Computed values

Compound, Space group, Case, Functional, Remark, Result
SiSSe, "C2/m, no. 12", under 2 GPa, r2SCAN+D3(BJ), without LO-TO splitting, highest optical phonon frequency at Γ 585 cm^-1
AuCaSb, "P6_3mc, no. 186", "+2.4% [1-100] uniaxial strain, lateral dimensions fixed", PBEsol, -, average DOS within approximately ±0.2 eV of the Fermi level 0.068 states/eV per atom; ΔE vs. the undeformed cell 5.285 meV per atom; tension-positive uniaxial stress 2.855 GPa
SnPAsO6, "P312, no. 149", -, MACE-MPA-0 (machine-learned potential), -, shear modulus (VRH average) 51.42 GPa; Young's modulus E in the Hill approximation 135.4 GPa; C11 259.0 GPa; C12 100.5 GPa; C13 67.03 GPa; C33 162.3 GPa
Ca3MgF8, Immm, on the lattice of MgCd3F8, r2SCAN, without LO-TO splitting, highest optical phonon frequency at Γ 491 cm^-1
CuAgS, "P6_3/mmc, no. 194", -, vdW-DF2, -, average DOS within approximately ±0.2 eV of the Fermi level 0.097 states/eV per atom
Ag2ScF5, Immm, at 1.5 GPa, r2SCAN, -, lattice parameter a 4.014 angstrom; cell parameter along the b axis 5.599 angstrom; c lattice constant 10.00 angstrom; ρ 5.254 g/cm3; mean NN distance 2.110 angstrom; d_min(F–first shell) 2.000 angstrom
Ti4IrZn3, P4/mmm, -, r2SCAN, -, ρ 7.968 g/cm3; mean NN distance 2.693 angstrom; lattice parameter a 4.406 angstrom; c lattice constant 6.225 angstrom; ⟨d⟩ from the Ti site to its 14 NNs 2.876 angstrom
SnGe3C4, "Amm2, no. 38", -, r2SCAN, -, static dielectric constant κ 11.0
Ba3O2Te, "P-3m1, no. 164", -, PBEsol, -, electron effective mass 0.41 mₑ
PdWNbZr, "Immm, no. 71", "+2% [010] uniaxial strain, lateral dimensions fixed", r2SCAN+D3(BJ)-ATM, -, average DOS within approximately ±0.2 eV of the Fermi level 0.804 states/eV per atom; ΔE vs. the undeformed cell 5.079 meV per atom; tension-positive uniaxial stress 4.589 GPa
PbMnTi, "P6_3/mmc, no. 194", -, vdW-DF, doubtful, magnetic moment per atom 0.73 μ_B/atom
AlGa2PAs2, I-4m2, +3% uniaxial strain along [100], HSE06, -, theoretical VBM–CBM gap 1.84 eV